Computed values

K6 Mg1 Pb1 S12 Sc4 (space group P2/m) was studied in an optimally tuned hybrid (PBE-based), where its tuned SR EXX fraction equals 35.2 % and its Wannier function spread (tuning orbital) equals 2.18 Å².

langasite-type Sr3Al3TaSi2O14 was studied in an optimally tuned hybrid (PBE-based), where its tuned SR EXX fraction equals 34.3 % and its Wannier function spread (tuning orbital) equals 1.04 Å².